DFT results

r2SCAN+rVV10 run on Ti3MoTe3O2F16 (P1) finished: crystal density = 4.01 g/cm^3, energy relative to competing phases = 12 meV/atom, cohesive energy of the solid = 4.83 eV atom⁻¹
r²SCAN run on Rb2Mg5B4N8 (C2/c) finished: crystal density = 2.46 g/cm^3, energy relative to competing phases = 19 meV/atom, cohesive energy of the solid = 4.83 eV atom⁻¹